Simulation summary

1. CaAl2SiO4(OH)4 (space group I41/a): r²SCAN single-crystal elastic constant C11 177 GPa, single-crystal elastic constant C12 41.3 GPa, single-crystal elastic constant C13 74.7 GPa, single-crystal elastic constant C33 203 GPa, single-crystal elastic constant C44 69.2 GPa, single-crystal elastic constant C66 65.9 GPa
2. Sn5Se4 (tin selenide) (space group P21/c): r2SCAN+rVV10 single-crystal elastic constant C44 16.2 GPa, single-crystal elastic constant C55 7.8 GPa, single-crystal elastic constant C66 17.3 GPa, single-crystal elastic constant C15 10.2 GPa, single-crystal elastic constant C25 2.1 GPa, single-crystal elastic constant C35 -4.1 GPa
3. PdSnTe3 (space group C2/m): r2SCAN+rVV10 single-crystal elastic constant C46 1.3 GPa
4. ScHfCoRu intermetallic (space group F-43m): r²SCAN single-crystal elastic constant C11 274 GPa, single-crystal elastic constant C12 97.1 GPa, single-crystal elastic constant C44 73.3 GPa
5. Sr2AlVO6 (strontium aluminum vanadium oxide) (space group Fm-3m): r²SCAN single-crystal elastic constant C11 317 GPa, single-crystal elastic constant C12 128 GPa, single-crystal elastic constant C44 150 GPa
6. LiMo3O4(PO4)3 (space group P-1): r2SCAN+U single-crystal elastic constant C45 7.4 GPa, single-crystal elastic constant C46 3.8 GPa, single-crystal elastic constant C56 4.3 GPa
7. La2Ni2In intermetallic (space group Pbam): r²SCAN single-crystal elastic constant C44 32.2 GPa, single-crystal elastic constant C55 34.0 GPa, single-crystal elastic constant C66 30.7 GPa
8. Ti4MoSe4 (titanium molybdenum selenide) (space group I4/m): r²SCAN single-crystal elastic constant C11 152 GPa, single-crystal elastic constant C12 93.2 GPa, single-crystal elastic constant C13 46.3 GPa, single-crystal elastic constant C33 178 GPa, single-crystal elastic constant C44 66.4 GPa, single-crystal elastic constant C66 72.9 GPa
9. ReBe22 intermetallic (space group Fd-3m): r²SCAN single-crystal elastic constant C11 346 GPa, single-crystal elastic constant C12 37.9 GPa, single-crystal elastic constant C44 170 GPa
10. Sc2Zr3C4 (scandium zirconium carbide) (space group C2/m): r²SCAN single-crystal elastic constant C44 107 GPa, single-crystal elastic constant C55 106 GPa, single-crystal elastic constant C66 134 GPa, single-crystal elastic constant C15 1.9 GPa, single-crystal elastic constant C25 6.5 GPa, single-crystal elastic constant C35 6.7 GPa
11. WMnFeGa intermetallic (space group F-43m): r²SCAN single-crystal elastic constant C11 242 GPa, single-crystal elastic constant C12 134 GPa, single-crystal elastic constant C44 137 GPa
12. NbV2S6 (niobium vanadium sulfide) (space group C2/m): r2SCAN+rVV10 single-crystal elastic constant C11 44.8 GPa, single-crystal elastic constant C12 10.5 GPa, single-crystal elastic constant C13 38.7 GPa, single-crystal elastic constant C22 114 GPa, single-crystal elastic constant C23 12.9 GPa, single-crystal elastic constant C33 65.4 GPa
13. Y12ScC7 (yttrium scandium carbide) (space group R-3): r²SCAN single-crystal elastic constant C15 -3.1 GPa
14. MnFe3B4 (manganese iron boride) (space group Pmm2): r²SCAN single-crystal elastic constant C44 196 GPa, single-crystal elastic constant C55 185 GPa, single-crystal elastic constant C66 209 GPa
15. La2WTe6O18 (space group P3c1): r2SCAN+rVV10 single-crystal elastic constant C11 142 GPa, single-crystal elastic constant C12 42.7 GPa, single-crystal elastic constant C13 21.8 GPa, single-crystal elastic constant C33 93.1 GPa, single-crystal elastic constant C44 18.2 GPa, single-crystal elastic constant C14 2.4 GPa
16. Sr2CaPt7B2 (space group R-3m): r²SCAN single-crystal elastic constant C11 254 GPa, single-crystal elastic constant C12 98.4 GPa, single-crystal elastic constant C13 85.4 GPa, single-crystal elastic constant C33 248 GPa, single-crystal elastic constant C44 49.1 GPa, single-crystal elastic constant C14 7.9 GPa